r2SCAN run on amorphous InGaZnO4 cooled from the melt at 270 K/ps, O atom (bonded to 2 In, 1 Ga and 1 Zn; 3.92 Å from the defect) at an O vacancy holding one H (charge +1; as H on metal; the missing O was bonded to 1 In and 2 Zn; nearest metals Zn at 1.8 Å, In at 2.2 Å, Zn at 2.3 Å, In at 2.8 Å and Ga at 3.1 Å) (remark: such values missed their lab check; a learned potential made the glass; includes a lasting rearrangement of the glass) finished: ¹⁷O QCC (C_Q) = 2.43 MHz, quadrupolar asymmetry = 0.74
rev-vdW-DF2 run on Ru(C2H5)Cp(CO) adsorbed on Ru(0001) (remark: some starts fell apart, so it may be short-lived) finished: net Bader charge of the adsorbate = -0.39 e, ΔΦ_ads at an area of 1.59 nm² per adsorbate = -0.86 eV, highest harmonic vibrational frequency of the adsorbate = 3162 cm⁻¹
HSE06 on r2SCAN geometries run on a-In–Ga–Zn–O with cation ratio In:Ga:Zn = 1:3:2, O atom (bonded to 1 In, 2 Ga and 1 Zn; 2.96 Å from the defect) at an O vacancy holding one H (charge +1; as H on metal; the missing O was bonded to 2 In and 1 Ga; nearest metals Ga at 1.8 Å, In at 2.1 Å, In at 2.2 Å, Ga at 3.1 Å and Ga at 3.2 Å) (remark: such values missed their lab check; a learned potential made the glass) finished: ¹⁷O QCC (C_Q) = -1.52 MHz
r2SCAN on r2SCAN+rVV10 geometries run on bare AlN (10-10) substrate, Cl atom (in ClMoO2; bonded to Mo) of the adsorbed product of the step MoO2Cl2 → MoO2Cl* + Cl*, adsorption density 1.08 nm⁻² (remark: the product may have lower forms) finished: ground-state Bader charge of Cl = -0.51 e, Bader charge of Cl with the core hole (hole charge included) = 0.11 e, ΔN_Bader of the adsorbate (core-hole state minus ground state, overestimates charge transfer) = 0.30
HSE06 run on α-quartz silica (No. 154), Ir dopant on a Si site (IrSi), charge -3, spin 1, about C1 symmetry, nucleus: O with 2 Si at 1.61 Å, 3.37 Å from the atom with the most spin (remark: the ground state is unsure) finished: ¹⁷O isotropic hyperfine coupling constant = -4.60 MHz, A_dip(¹⁷O) (A∥ = A_iso + 2A_dip) = -0.78 MHz, nuclear quadrupole coupling constant of ¹⁷O = -5.76 MHz, η_EFG = 0.17, spin-up minus spin-down electron count in the atom's Voronoi cell = 0.021 electrons, atomic s spin population ρs (PAW sphere) = 0.001 electrons
RPBE//rev-vdW-DF2 run on dissociation of adsorbed CH2CH into CH2C* and H* on Si-terminated Mo3Si(110) (remark: not checked against measurements) finished: ΔrE for separately adsorbed species = 0.39 eV
PBEsol ΔSCF on r2SCAN+rVV10 geometries run on clean (100) surface of silicon with p(2×2) ordering of buckled dimers, F atom (bonded to Si, and to Si of the surface) of intact adsorbed SiMe3F, adsorption density 0.85 nm⁻² (remark: not checked against measurements; at best metastable, as a reacted form is lower) finished: core-level F 1s binding-energy shift (relative to F bonded to Si in gaseous SiMe3F) = 0.49 eV
LDA on r2SCAN+rVV10 geometries run on β-Ga2O3 film (C2/m phase, (-201) orientation, free-standing, 6 cation layers), 12.2 × 3.0 × 5.8 Å cell setting, 2×1 lateral supercell, uptake of 1 NH3 per 45 Å² of each surface (remark: not checked against measurements) finished: specific surface energy (mean of both faces, relative to the crystal and free NH3 at 0 K) = 0.60 J/m^2, energy relative to the bulk β (C2/m) phase and free NH3 at 0 K = 140.4 meV per cation, ΔE per adsorbed NH3 with respect to the clean film (negative when adsorption is favored) = -1.323 eV
ωB97M-V//r2SCAN+rVV10 run on Hf(NMe2)4 adsorbed on fluorinated monoclinic HfO2(-111), with 18.3 F per nm², intact molecule, surface coverage 0.76 nm^-2 (remark: not checked against measurements; the surface is metastable, as it has a lower form; a bond of the surface opens) finished: adsorption energy, defined as E(adsorbate/surface) − E(surface) − E(free adsorbate) = -2.72 eV
transition-state theory on rev-vdW-DF2//r2SCAN+rVV10 run on clean (110) facet of Mo, reaction Ru(tmm)(CO)3 → Ru(tmm)(CO)2* + CO* (Ru(tmm)(CO)3 = tricarbonyl(trimethylenemethane)ruthenium) at a full inhibitor layer of trimethoxy(propyl)silane (bound by Si(nPr)(OMe)3 → SiC5H13O2* + CH2O* + ½ H2; 2.0 per nm²), supercell area 1.54 nm², p_gas = 10 Pa (remark: not checked against measurements; from a constrained structure, not a true saddle; the inhibitors move aside, over an unknown barrier; the top may be a constrained point on the way into the layer; with estimated vibrations) finished: common logarithm of the forward reaction rate coefficient (per second, from the adsorbed state) at 250 °C = 1.2
RPBE//r2SCAN+rVV10 run on (-111) surface of β-ZrF4, reaction ZrBr2* + F* + HBr(g) → ZrBr3* + HF(g) at a top Zr atom (originally bonded to 6 F), A = 1.80 nm² per surface cell (remark: not checked against measurements; a state may be metastable) finished: ΔE of ligand uptake = 0.67 eV
PBEsol ΔSCF on r2SCAN+rVV10 geometries run on Al2O3(0001) (α phase, hydroxylated, terminal OH: 5.1 nm⁻², bridging OH: 5.1 nm⁻²) finished: BE(O 1s) relative to E_vac for interior atoms ~6 Å beneath the surface (single-line experimental calibration) = 536.51 eV
r2SCAN+rVV10 run on amorphous Si3N4 film surface with NH2 and NH site densities of 4.3 and 4.3 nm⁻², respectively, reaction N-H* + SiMe3(NHSiMe3) → N-SiMe3* + SiMe3(NH2) (SiMe3(NHSiMe3) = hexamethyldisilazane), slab cell with a surface area of 1.16 nm² (remark: one patch of a glass that a learned potential made; the slab has a lower form) finished: dTS(H–N) of the bond formed in the reaction = 1.46 Å, dTS(Si–N) of the bond formed in the reaction = 1.92 Å, N–H separation at the saddle point for the bond that breaks = 1.15 Å, Si–N separation at the saddle point for the bond that breaks = 2.15 Å, lower limit of the transition-state imaginary frequency = 637 cm⁻¹, ΔE_ZPE of the transition state with respect to the isolated reactants = -0.04 eV
ωB97M-V//ωB97X-D3(BJ) run on gaseous GeF2(NH2)⁺, cation of: amidodifluorogermanium finished: spin multiplicity of the lowest electronic state = 1
r2SCAN run on InN (P63mc), threading screw (c-type) dislocation, Burgers vector [0001], line along [0001], core structure: double 6 ring, with its middle columns unbonded, dipole array with cores 21 Å apart (remark: not checked against measurements; the cell has little or no gap, so it may not be converged) finished: Ec at r0 = b = 2.114 eV/Å, dislocation energy per unit length, including core and elastic contributions = 2.695 eV/Å
rev-vdW-DF2 run on tetragonal CuAl2 (copper dialuminide) (No. 140), (310) surface, outer planes as cut: Al/Al/Cu2/Al at depths of 0.0/0.1/0.4/0.6 Å, axes: 6.0 × 6.0 × 4.9 Å (remark: not checked against measurements) finished: specific surface energy = 1.38 J/m^2